amorphous oxide with a metal composition of In:Ga:Zn = 5:1:6, O atom (bonded to 2 In and 2 Zn at 2.02 to 2.23 Å), non-defective cell, melt-quench realization 5 by r2SCAN with semicore states (remark: such values missed their lab check; a learned potential made the glass) -> ¹⁷O QCC (C_Q) 2.94 MHz
amorphous indium-zinc oxide (1:3 In:Zn), O atom (bonded to 2 In and 2 Zn; 3.18 Å from the defect) at two interstitial H from a split H2 (charge 0; as one H on metal and a hydroxyl; the metals nearest to either H are Zn at 1.6 Å, Zn at 2.3 Å, Zn at 2.4 Å, Zn at 2.4 Å and Zn at 2.6 Å) by r²SCAN (remark: such values missed their lab check; a learned potential made the glass) -> ¹⁷O QCC (C_Q) -2.18 MHz, EFG tensor asymmetry 0.62
reduced-density amorphous InGaZnO4 (ρ = 4.75 g cm⁻³), O atom (bonded to 1 In and 2 Ga; 3.83 Å from the defect) at interstitial H (charge -1; as a hydroxyl; nearest metals In at 2.5 Å, Zn at 2.7 Å, Zn at 2.7 Å, In at 3.6 Å and Ga at 3.6 Å) by r²SCAN (remark: such values missed their lab check; a learned potential made the glass; metals trap two of the electrons, and in HSE06 such forms are almost never as stable as charge +1) -> ¹⁷O QCC (C_Q) -5.45 MHz, EFG tensor asymmetry 0.76
amorphous oxide with a metal composition of In:Ga:Zn = 3:2:1, O atom (neighbours Ga at 1.87 Å (which has 4 O), Zn at 1.95 Å (4 O), In at 2.07 Å (4 O); 3.2 Å from the defect) at an O vacancy (charge +2; the missing O was bonded to 1 In and 2 Ga; nearest metals In at 1.9 Å, Ga at 2.2 Å, Ga at 2.7 Å, Ga at 3.4 Å and Ga at 3.5 Å) by HSE06 on r2SCAN geometries (remark: such values missed their lab check; a learned potential made the glass; includes a lasting rearrangement of the glass; the sign means little, as η is near 1) -> ¹⁷O QCC (C_Q) 4.35 MHz, EFG tensor asymmetry 0.91
amorphous In-Ga-Zn oxide (In:Ga:Zn = 1:4:1), O atom (bonded to 1 In and 3 Ga; 3.70 Å from the defect) at interstitial H (charge -1; as H on metal; nearest metals Ga at 1.5 Å, Ga at 2.6 Å, Ga at 2.6 Å, In at 2.9 Å and Zn at 3.2 Å) by HSE06 on r2SCAN geometries (remark: such values missed their lab check; a learned potential made the glass; usually not the lowest form at this charge; includes a lasting rearrangement of the glass) -> ¹⁷O QCC (C_Q) -2.57 MHz
amorphous gallium-zinc oxide (2:1 Ga:Zn), O atom (bonded to 2 Ga and 1 Zn; 3.84 Å from the defect) at interstitial H (charge -1; as H on metal; nearest metals Ga at 1.5 Å, Ga at 2.5 Å, Ga at 2.8 Å, Ga at 3.0 Å and Ga at 3.1 Å) by HSE06 on r2SCAN geometries (remark: such values missed their lab check; a learned potential made the glass; usually not the lowest form at this charge) -> ¹⁷O QCC (C_Q) 5.84 MHz
amorphous indium-gallium oxide (1:5 In:Ga), O atom (bonded to 1 In and 2 Ga; 2.99 Å from the defect) at interstitial H (charge -1; as H on metal; nearest metals Ga at 1.7 Å, In at 1.8 Å, Ga at 2.3 Å, In at 2.8 Å and Ga at 3.6 Å) by r²SCAN (remark: such values missed their lab check; a learned potential made the glass; usually not the lowest form at this charge) -> ¹⁷O QCC (C_Q) 4.99 MHz, EFG tensor asymmetry 0.29
amorphous oxide with a metal composition of In:Ga:Zn = 5:1:3, O atom (bonded to 2 In, 1 Ga and 1 Zn at 1.88 to 2.57 Å), non-defective cell, melt-quench realization 5 by r2SCAN with semicore states (remark: such values missed their lab check; a learned potential made the glass) -> ¹⁷O QCC (C_Q) 3.78 MHz